hexagonal TaSi$_2$ (P6$_2$22, hexagonal), random distribution of tantalum vacancies, 37% of Ta sites, equivalent to 12.2 per 100 total lattice sites; r2SCAN on PBEsol geometries; N(E$_F$): 0.32 states/(eV atom)
ZnMe2 adsorbed on bare amorphous InGaZnO4, molecularly adsorbed at 0.86 per nm²; RPBE-D3//r2SCAN+rVV10 (remark: not checked against measurements; one small patch, and a learned potential made the glass; at best metastable, as a reacted form is lower in r2SCAN+rVV10); E$_{ad}$ (negative values indicate attraction to the surface): -0.99 eV
Langmuir–Hinshelwood reaction of NH$_3$* with O* yielding NH$_2$* and OH* on N-terminated epsilon-TaN(10-11); RPBE//rev-vdW-DF2 (remark: not checked against measurements); energy of reaction with all species adsorbed separately: 0.04 eV
reaction N(CH3)2* + HI* → HN(CH3)2* + I* on W(110); r2SCAN+rVV10//rev-vdW-DF2 (remark: the same calculation in rev-vdW-DF2 missed its lab check); energy barrier measured from the isolated adsorbed reactants: 0.53 eV
polar orthorhombic (Pca21) ZrO$_2$ with Ni on 9.38% of the cation sites and compensating vacancies on 4.69% of the O sites, stress-free, one Zr$_{29}$Ni$_3$O$_{61}$ SQS, monodomain, 1 = long axis, 3 = polarization direction with fluorite as the nonpolar reference; r2SCAN+rVV10; frozen-ion piezoelectric constant e33: 0.50 C/m2; piezoelectric tensor component e33, internal-displacement contribution: -1.17 C/m2; C33 (clamped-ion): 421 GPa
a free-standing (011) film of 8 cation layers cut from polar orthorhombic (Pca21) Hf0.5Zr0.5O2, polar axis c, Hf and Zr in alternate planes, with 3 HCl taken up on each face per 37 Å² cell; r2SCAN+rVV10 (remark: not checked against measurements; includes the effect of the field from its faces' net charge; it may have no barrier to the lower form; only metastable); slab energy in excess of the bulk crystal and free HCl at 0 K, divided by the total area of both surfaces: 0.112 J/m^2; formation energy relative to monoclinic P21/c bulk and gas-phase HCl at 0 K: 71.3 meV per cation; energy relative to the most stable structure found for this film: 67 meV per cation
AlH$_2$I(ads) → AlH$_2$(ads) + I(ads) on RhAl(110); non-spin-polarized r2SCAN+rVV10//rev-vdW-DF2 (remark: the same calculation in rev-vdW-DF2 missed its lab check; these minima needn't be the lowest); intrinsic forward barrier from the minimum immediately before the transition state: 0.165 eV; reverse barrier from the local minimum just after the transition state: 0.979 eV
bare α-Al2O3(0001), ordered monolayer of the thiol C12H10S (R-SH → RS* + H*, R = biphenyl-4-yl, H* on a surface anion), 3.41 molecules per nm², 2 per cell; rev-vdW-DF2; mean molecule–substrate bond count: 1 per molecule; mean S_ads–Al_surf bond length: 2.23 Å
*SiF$_2$N(CH$_3$)$_2$ → *SiFN(CH$_3$)$_2$ + *F on the Co/Si-terminated CoSi(100) facet; rev-vdW-DF2 (remark: this method missed its lab check); activation barrier relative to the adsorbed reactant: 1.10 eV
an O vacancy in amorphous Ga2O3, 180-atom sample no. 4; HSE06 + transition-state theory with r2SCAN prefactors (remark: a learned potential made the glass; not checked against measurements; corrected for the glass's own relaxation; a lower path may be missing); log D (base 10, D in cm²/s) at 100 °C with E$_F$ pinned at the CBM and trapping in the 0 charge state: -30.4; log D (base 10, D in cm²/s) at 200 °C with E$_F$ pinned at the CBM and trapping in the 0 charge state: -24.0; log D (base 10, D in cm²/s) at 300 °C with E$_F$ pinned at the CBM and trapping in the 0 charge state: -19.9; log D (base 10, D in cm²/s) at 400 °C with E$_F$ pinned at the CBM and trapping in the 0 charge state: -17.0
gas-phase dissociation GeMe3(OCH2CF3)⁻ → GeMe3⁻ + OCH2CF3; ωB97M-V//ωB97X-D3(BJ) (remark: not checked against measurements; the ion is at best metastable; a dipole-bound anion wouldn't show in this basis); D(0 K): 2.22 eV
amorphous InGaO_x (In/Ga = 3/1), O atom (bonded to 2 In and 1 Ga; to 3 In and 1 Ga without the defect; 3.08 Å from the defect) at an O vacancy holding one H (charge -1; as H on metal; the missing O was bonded to 4 In; nearest metals Ga at 1.6 Å, In at 2.2 Å, In at 2.3 Å, In at 2.6 Å and In at 3.7 Å); HSE06 on r2SCAN geometries (remark: such values missed their lab check; a learned potential made the glass; it may ionize in a larger cell; metals trap two of the electrons, and in HSE06 such forms are almost never as stable as charge +1); ¹⁷O quadrupole coupling C_Q (eQV_zz/h): 3.74 MHz
gas-phase reaction SiH3CH3 → SiHCH3 + H2; transition-state theory on CCSD(T)//PBE0-D3(BJ) with Lindemann falloff (remark: the same calculation in ωB97M-V missed its lab check on main-group rates); log10 of the rate constant in s⁻¹ at 300 °C in 100 Pa of N$_2$: -9.5
initially clean Ni(111) after adsorption of 4.8 Cl atoms per nm², reaction HCl(g) → Cl(surface) + 1/2 H2(g), 0.62 nm^2 surface supercell; r2SCAN+rVV10 (remark: this method missed its lab check; its electronic state is in doubt); integral reaction energy at this coverage, averaged from zero coverage: -1.62 eV
aqueous MoO$_2$(OH)-OMoO$_2$OH + H$_3$PO$_4$ reaction (Mo–O cleavage, MoO$_3$ cluster model), 3 additional explicit H₂O, etchant at 1 mol L⁻¹, path starting with binding of the new group at the metal center; B3LYP-D4/C-PCM (remark: this method missed its lab check; the metal has fewer neighbors than in many solids, so may react far more easily than its film; the metal may hold too few waters; ωB97M-V's barriers on metals are below measured ones; forms with a further bridge, which can be much lower, were left out); free energy rise between the two structures that determine the ωB97M-V barrier (25 °C): 3.1 kJ/mol
Al3Sc (Pm-3m), free-standing 1.02 nm thick (100) film, 5 atomic layers, both faces Al-terminated, with 6 O atoms/nm² adsorbed in an ordered layer on the top face, 300 K, current along [011]; RPBE on rescaled r2SCAN geometries (remark: not checked against measurements); ballistic conductance per unit width at E − E$_F$ = -0.2 eV: 4.16 G₀/nm; ballistic conductance per unit width at E − E$_F$ = -0.1 eV: 4.88 G₀/nm; ballistic conductance per unit width at E − E$_F$ = +0.1 eV: 6.02 G₀/nm; ballistic conductance per unit width at E − E$_F$ = +0.2 eV: 5.80 G₀/nm